| compound | symmetry | method | result |
|---|---|---|---|
| triclinic Al2Ga2Au5 | P-1 | r²SCAN | Au 5d projected DOS at the Fermi level (states/eV per Au atom) 0.075; Ga 4s projected DOS at the Fermi level (states/eV per Ga atom) 0.087; Ga 4p projected DOS at the Fermi level (states/eV per Ga atom) 0.30; Al 3p projected DOS at the Fermi level (states/eV per Al atom) 0.23 |
| orthorhombic In2Sr3GeSi | Imm2 | r²SCAN | Sr 4d projected DOS at the Fermi level (states/eV per Sr atom) 0.31; In 5s projected DOS at the Fermi level (states/eV per In atom) 0.033; In 5p projected DOS at the Fermi level (states/eV per In atom) 0.22; Ge 4s projected DOS at the Fermi level (states/eV per Ge atom) 0.002; Ge 4p projected DOS at the Fermi level (states/eV per Ge atom) 0.16; Si 3p projected DOS at the Fermi level (states/eV per Si atom) 0.16 |